{"formula": "LaVO3", "sg": "Pnma, orthorhombic", "case": "gap: own, wavelength: 589, thickness: 500", "xc": "r²SCAN+U with independent particles and r²SCAN+U's gap, where absorption reaches 1 per μm", "remark": "by direct transitions alone, 0.08 eV above the indirect gap", "threshold energy hν for an absorption coefficient of 1 per micron [eV]": 1.25}
{"formula": "TiMoO4F2", "sg": "P21/m, monoclinic", "case": "gap: HSE06, wavelength: 589, thickness: 500", "xc": "r²SCAN+rVV10 with independent particles and HSE06's gap, where absorption reaches 1 per μm", "remark": "by direct transitions alone, 0.28 eV above the indirect gap", "threshold energy hν for an absorption coefficient of 1 per micron [eV]": 4.16}
{"formula": "Rb3PdO2", "sg": "P41212", "case": "gap: HSE06, wavelength: 589, thickness: 500", "xc": "r²SCAN with independent particles and HSE06's gap, where absorption reaches 1 per μm", "remark": "by direct transitions alone, 0.14 eV above the indirect gap", "threshold energy hν for an absorption coefficient of 1 per micron [eV]": 1.83}
{"formula": "K2SnO3", "sg": "Pnma, orthorhombic", "case": "gap: HSE06, wavelength: 589, thickness: 500", "xc": "r²SCAN with independent particles and HSE06's gap, where absorption reaches 1 per μm", "threshold energy hν for an absorption coefficient of 1 per micron [eV]": 4.12}
{"formula": "Ba3P2F4", "sg": "C222, orthorhombic", "case": "gap: HSE06, wavelength: 589, thickness: 500", "xc": "r²SCAN with independent particles and HSE06's gap, where absorption reaches 1 per μm", "threshold energy hν for an absorption coefficient of 1 per micron [eV]": 1.30}
{"formula": "BaY2Te4", "sg": "Pnma", "case": "gap: HSE06, wavelength: 589, thickness: 500", "xc": "r²SCAN with independent particles and HSE06's gap, where absorption reaches 1 per μm", "remark": "0.72 eV above the gap", "threshold energy hν for an absorption coefficient of 1 per micron [eV]": 2.19}
{"formula": "LaTi15O24", "sg": "R-3, rhombohedral", "case": "gap: own, wavelength: 589, thickness: 500", "xc": "r²SCAN+U with independent particles and r²SCAN+U's gap, where absorption reaches 1 per μm", "remark": "by direct transitions alone, 0.10 eV above the indirect gap", "threshold energy hν for an absorption coefficient of 1 per micron [eV]": 1.06}
{"formula": "LiBe4In4Al5Si6N20", "sg": "Pc, monoclinic", "case": "gap: HSE06, wavelength: 589, thickness: 500", "xc": "r²SCAN with independent particles and HSE06's gap, where absorption reaches 1 per μm", "remark": "by direct transitions alone, 0.32 eV above the indirect gap", "threshold energy hν for an absorption coefficient of 1 per micron [eV]": 4.82}
{"formula": "SrCaCrTiO6", "sg": "Pc, monoclinic", "case": "gap: own, wavelength: 589, thickness: 500", "xc": "r²SCAN+U with independent particles and r²SCAN+U's gap, where absorption reaches 1 per μm", "remark": "by direct transitions alone, 0.24 eV above the indirect gap", "threshold energy hν for an absorption coefficient of 1 per micron [eV]": 1.04}
{"formula": "LiSi3BO8", "sg": "P1, triclinic", "case": "gap: HSE06, wavelength: 589, thickness: 500", "xc": "r²SCAN with independent particles and HSE06's gap, where absorption reaches 1 per μm", "remark": "0.96 eV above the gap", "threshold energy hν for an absorption coefficient of 1 per micron [eV]": 8.70}
{"formula": "ZnHfWO6", "sg": "Pbcn, orthorhombic", "case": "gap: HSE06, wavelength: 480, thickness: 500", "xc": "r²SCAN with independent particles and HSE06's gap, where absorption reaches 1 per μm", "threshold energy hν for an absorption coefficient of 1 per micron [eV]": 4.99}
{"formula": "V2O3", "sg": "C2/c", "case": "gap: own, wavelength: 589, thickness: 500", "xc": "r²SCAN+U with independent particles and r²SCAN+U's gap, where absorption reaches 1 per μm", "remark": "by direct transitions alone, 0.10 eV above the indirect gap", "threshold energy hν for an absorption coefficient of 1 per micron [eV]": 0.87}
{"formula": "NbVO5", "sg": "Pnma, orthorhombic", "case": "gap: HSE06, wavelength: 589, thickness: 500", "xc": "r²SCAN with independent particles and HSE06's gap, where absorption reaches 1 per μm", "remark": "0.40 eV above the gap", "threshold energy hν for an absorption coefficient of 1 per micron [eV]": 3.66}